tetragonal Co2PtNi [I4/mmm, tetragonal]; DFT-PBEsol; cell volume per atom 11.7 A^3/atom
rhombohedral InAlN2 [R3m, rhombohedral], biaxially strained by +1.6% in the (10-10) plane, cell otherwise fixed; evGW0@r2SCAN; calculated electronic band gap 1.69 eV [expt.: Al0.5In0.5N (alloy, wurtzite, P63mc): optical gap = 2.56 eV (film, sputtered on sapphire, degenerate n-type 10^20-10^21 cm-3, Burstein-Moss shifted)]